1. LiTlBr4 (C2/m): LDA VRH shear modulus G 11.17 GPa, polycrystalline Young's modulus (Hill) 28.79 GPa, highest Γ-point phonon frequency of the simulation cell 297.5 cm-1, ν (Hill average) 0.289
2. Ti6NiPt (Pm-3), 1 + 1 superlattice: EAM (force field) VRH shear modulus G 29.93 GPa, polycrystalline Young's modulus (Hill) 82.82 GPa, highest Γ-point phonon frequency of the simulation cell 434.9 cm-1, ν (Hill average) 0.384, speed of sound (longitudinal, polycrystalline) 4.855 km s⁻¹, S-wave velocity of the polycrystalline material 2.109 km s⁻¹
3. La2AuZnGe2 (P-6m2): PET-MAD-S 1.6 (machine-learned potential) VRH shear modulus G 40.37 GPa, polycrystalline Young's modulus (Hill) 101.5 GPa, c11 140.3 GPa, c12 52.07 GPa, c13 40.44 GPa, c33 94.52 GPa
4. Co2Cu2NiAg (Cm), 2 + 2 superlattice: PET-OMat-S (machine-learned potential) VRH shear modulus G 57.60 GPa, polycrystalline Young's modulus (Hill) 153.2 GPa, ν (Hill average) 0.329, speed of sound (longitudinal, polycrystalline) 4.950 km s⁻¹, S-wave velocity of the polycrystalline material 2.497 km s⁻¹, elastic-constant Debye temperature T_D 360.8 K
5. SrLaRh (Cmcm): SevenNet-l3i5 (machine-learned potential) VRH shear modulus G 11.11 GPa, polycrystalline Young's modulus (Hill) 29.74 GPa, highest Γ-point phonon frequency of the simulation cell 108.7 cm-1, ν (Hill average) 0.338, speed of sound (longitudinal, polycrystalline) 2.881 km s⁻¹, S-wave velocity of the polycrystalline material 1.425 km s⁻¹
6. YPt2Ge (P63/mmc): PET-OMat-S (machine-learned potential) VRH shear modulus G 44.99 GPa, polycrystalline Young's modulus (Hill) 121.5 GPa, c11 203.6 GPa, c12 145.0 GPa, c13 82.19 GPa, c33 204.9 GPa
7. HgGeSb2 (I-42d): SevenNet-l3i5 (machine-learned potential) VRH shear modulus G 10.84 GPa, polycrystalline Young's modulus (Hill) 29.45 GPa, c11 46.25 GPa, c12 29.58 GPa, c13 29.10 GPa, c33 43.25 GPa
8. PdPtNi6 (P-3m1), 2 + 2 superlattice: PET-OMat-S (machine-learned potential) VRH shear modulus G 64.21 GPa, polycrystalline Young's modulus (Hill) 173.8 GPa, ν (Hill average) 0.353, speed of sound (longitudinal, polycrystalline) 5.018 km s⁻¹, S-wave velocity of the polycrystalline material 2.390 km s⁻¹, elastic-constant Debye temperature T_D 348.9 K
9. Ta3FeNi (Cmme), 2 + 2 superlattice: PET-OMat-S (machine-learned potential) VRH shear modulus G 48.42 GPa, polycrystalline Young's modulus (Hill) 133.6 GPa, ν (Hill average) 0.380, speed of sound (longitudinal, polycrystalline) 4.200 km s⁻¹, S-wave velocity of the polycrystalline material 1.849 km s⁻¹, elastic-constant Debye temperature T_D 249.7 K
10. CaSn2S3 (P-3m1): PET-MAD-S 1.6 (machine-learned potential) VRH shear modulus G 31.70 GPa, polycrystalline Young's modulus (Hill) 80.66 GPa, c11 94.94 GPa, c12 32.32 GPa, c13 45.80 GPa, c33 94.12 GPa
11. Ni3Pd3Cd2 (P-6m2), 1 + 1 superlattice: MACE-MPA-0 (machine-learned potential) VRH shear modulus G 42.30 GPa, polycrystalline Young's modulus (Hill) 112.7 GPa, highest Γ-point phonon frequency of the simulation cell 213.9 cm-1, ν (Hill average) 0.332, speed of sound (longitudinal, polycrystalline) 4.122 km s⁻¹, S-wave velocity of the polycrystalline material 2.065 km s⁻¹
12. MgYCuP2 (P3m1): PBEsol VRH shear modulus G 50.31 GPa, polycrystalline Young's modulus (Hill) 125.4 GPa, c11 176.6 GPa, c12 51.95 GPa, c13 52.34 GPa, c33 100.9 GPa
13. ordered LuSb0.5As0.5 (R-3m): PET-MAD-S 1.6 (machine-learned potential) VRH shear modulus G 54.10 GPa, polycrystalline Young's modulus (Hill) 130.7 GPa, c11 144.4 GPa, c12 35.12 GPa, c13 46.04 GPa, c33 127.5 GPa
14. ordered Sn0.5Ge0.5Se2 (P2221), 2 + 2 superlattice: MACE-MPA-0+D3(BJ) (machine-learned potential) VRH shear modulus G 12.99 GPa, polycrystalline Young's modulus (Hill) 33.12 GPa, ν (Hill average) 0.275, speed of sound (longitudinal, polycrystalline) 2.886 km s⁻¹, S-wave velocity of the polycrystalline material 1.609 km s⁻¹, elastic-constant Debye temperature T_D 175.7 K
15. Sc2GeS (R-3m): PET-MAD-S 1.6 (machine-learned potential) VRH shear modulus G 48.93 GPa, polycrystalline Young's modulus (Hill) 122.0 GPa, c11 135.1 GPa, c12 37.40 GPa, c13 62.95 GPa, c33 127.7 GPa
16. Cu2ScAlO4 (R-3m), 1 + 1 superlattice: MACE-MPA-0+D3(BJ) (machine-learned potential) VRH shear modulus G 54.10 GPa, polycrystalline Young's modulus (Hill) 144.7 GPa, c11 214.2 GPa, c12 79.61 GPa, c13 98.93 GPa, c33 423.7 GPa
17. Sr4CuAuBi2 (P4/mmm), 1 + 1 superlattice: PET-MAD-S 1.6+D3(BJ) (machine-learned potential) VRH shear modulus G 16.63 GPa, polycrystalline Young's modulus (Hill) 42.83 GPa, ν (Hill average) 0.288, speed of sound (longitudinal, polycrystalline) 2.840 km s⁻¹, S-wave velocity of the polycrystalline material 1.549 km s⁻¹, elastic-constant Debye temperature T_D 164.1 K
18. Au2MnRhS4 (P2/c), 2 + 2 superlattice: MACE-MPA-0 (machine-learned potential) VRH shear modulus G 24.11 GPa, polycrystalline Young's modulus (Hill) 63.99 GPa, ν (Hill average) 0.327, speed of sound (longitudinal, polycrystalline) 3.525 km s⁻¹, S-wave velocity of the polycrystalline material 1.788 km s⁻¹, elastic-constant Debye temperature T_D 224.7 K
19. Ga2AlInSe2S2 (P3m1), 1 + 1 superlattice: SevenNet-0+D3(BJ) (machine-learned potential) VRH shear modulus G 14.82 GPa, polycrystalline Young's modulus (Hill) 37.52 GPa, c11 80.59 GPa, c12 30.18 GPa, c13 5.89 GPa, c33 31.48 GPa
20. Sc6BC (P2/m), 1 + 1 superlattice: PET-OMat-S (machine-learned potential) VRH shear modulus G 22.37 GPa, polycrystalline Young's modulus (Hill) 59.60 GPa, ν (Hill average) 0.332, speed of sound (longitudinal, polycrystalline) 5.478 km s⁻¹, S-wave velocity of the polycrystalline material 2.746 km s⁻¹, elastic-constant Debye temperature T_D 335.2 K
21. Zr2Sc2Co3Ga (P4mm), 2 + 2 superlattice: MACE-MPA-0 (machine-learned potential) VRH shear modulus G 42.25 GPa, polycrystalline Young's modulus (Hill) 112.4 GPa, highest Γ-point phonon frequency of the simulation cell 246.3 cm-1, ν (Hill average) 0.330, speed of sound (longitudinal, polycrystalline) 5.077 km s⁻¹, S-wave velocity of the polycrystalline material 2.558 km s⁻¹
22. Mn3Fe3Co2 (Pmm2), 1 + 1 superlattice: MEAM (force field) VRH shear modulus G 52.47 GPa, polycrystalline Young's modulus (Hill) 143.4 GPa, highest Γ-point phonon frequency of the simulation cell 278.2 cm-1, ν (Hill average) 0.366, speed of sound (longitudinal, polycrystalline) 5.575 km s⁻¹, S-wave velocity of the polycrystalline material 2.563 km s⁻¹
23. VWIr4 (P2/m), 1 + 1 superlattice: PET-OMAD-S (machine-learned potential) VRH shear modulus G 132.5 GPa, polycrystalline Young's modulus (Hill) 348.6 GPa, ν (Hill average) 0.316, speed of sound (longitudinal, polycrystalline) 4.988 km s⁻¹, S-wave velocity of the polycrystalline material 2.589 km s⁻¹, elastic-constant Debye temperature T_D 357.5 K
24. Ti2TaNbC3 (P21/m), 2 + 2 superlattice: PET-OMAD-S (machine-learned potential) VRH shear modulus G 133.0 GPa, polycrystalline Young's modulus (Hill) 331.5 GPa, ν (Hill average) 0.246, speed of sound (longitudinal, polycrystalline) 6.949 km s⁻¹, S-wave velocity of the polycrystalline material 4.032 km s⁻¹, elastic-constant Debye temperature T_D 585.8 K
25. InGa2AsPSb (Pmn21), 2 + 2 superlattice: PET-MAD-S 1.6 (machine-learned potential) VRH shear modulus G 32.75 GPa, polycrystalline Young's modulus (Hill) 82.65 GPa, ν (Hill average) 0.262, empirical Vickers hardness estimate 4.945 GPa, speed of sound (longitudinal, polycrystalline) 4.401 km s⁻¹, S-wave velocity of the polycrystalline material 2.500 km s⁻¹
26. CoNiInSb (Pmn21): PET-OMat-S (machine-learned potential) VRH shear modulus G 42.74 GPa, polycrystalline Young's modulus (Hill) 113.8 GPa, highest Γ-point phonon frequency of the simulation cell 245.0 cm-1, ν (Hill average) 0.331, speed of sound (longitudinal, polycrystalline) 4.466 km s⁻¹, S-wave velocity of the polycrystalline material 2.244 km s⁻¹
27. MnCu2Ag2ZnAl2 (P4mm), 1 + 1 superlattice: PET-OMat-S (machine-learned potential) VRH shear modulus G 34.14 GPa, polycrystalline Young's modulus (Hill) 92.45 GPa, highest Γ-point phonon frequency of the simulation cell 259.5 cm-1, ν (Hill average) 0.354, speed of sound (longitudinal, polycrystalline) 4.542 km s⁻¹, S-wave velocity of the polycrystalline material 2.159 km s⁻¹
28. CdTiAlGa (Pmmm), 3 + 3 superlattice: MACE-MPA-0 (machine-learned potential) VRH shear modulus G 56.13 GPa, polycrystalline Young's modulus (Hill) 141.7 GPa, ν (Hill average) 0.262, speed of sound (longitudinal, polycrystalline) 5.247 km s⁻¹, S-wave velocity of the polycrystalline material 2.978 km s⁻¹, elastic-constant Debye temperature T_D 384.4 K
29. Pd5Pt5Ru2 (Pmmm), 1 + 1 superlattice: SevenNet-0 (machine-learned potential) VRH shear modulus G 45.67 GPa, polycrystalline Young's modulus (Hill) 126.8 GPa, ν (Hill average) 0.389, speed of sound (longitudinal, polycrystalline) 4.036 km s⁻¹, S-wave velocity of the polycrystalline material 1.722 km s⁻¹, elastic-constant Debye temperature T_D 233.1 K
30. MnCoFe6Pd2Ni2 (Pm), 1 + 1 superlattice: PET-OMat-S (machine-learned potential) VRH shear modulus G 70.65 GPa, polycrystalline Young's modulus (Hill) 179.3 GPa, ν (Hill average) 0.269, speed of sound (longitudinal, polycrystalline) 5.016 km s⁻¹, S-wave velocity of the polycrystalline material 2.819 km s⁻¹, elastic-constant Debye temperature T_D 406.5 K
31. Mo2Ni3Pt3 (R-3m), 1 + 1 superlattice: EAM (force field) VRH shear modulus G 43.04 GPa, polycrystalline Young's modulus (Hill) 119.5 GPa, ν (Hill average) 0.388, speed of sound (longitudinal, polycrystalline) 4.021 km s⁻¹, S-wave velocity of the polycrystalline material 1.720 km s⁻¹, elastic-constant Debye temperature T_D 242.5 K
32. ordered Mo0.5W0.5Al5 (P312), 1 + 1 superlattice: PET-OMat-S (machine-learned potential) VRH shear modulus G 100.8 GPa, polycrystalline Young's modulus (Hill) 244.8 GPa, highest Γ-point phonon frequency of the simulation cell 392.1 cm-1, ν (Hill average) 0.214, speed of sound (longitudinal, polycrystalline) 7.488 km s⁻¹, S-wave velocity of the polycrystalline material 4.517 km s⁻¹